trigonal Pr₂O₃ (0001)/orthorhombic ScAlN₂ (010) [wurtzite (10-10)] interface by r²SCAN+rVV10 with HSE06 band edges (remark: 4f levels left out) => VBO (Pr₂O₃ − ScAlN₂) -1.75 eV, CBO (Pr₂O₃ − ScAlN₂) -0.76 eV
Fm-3m MnO(100) on R-3c TeO3(12-32) by r²SCAN+rVV10 => work of interfacial separation 2.20 J m⁻², smallest cross-interface atomic separation 1.87 Å, interface dipole potential -3.44 eV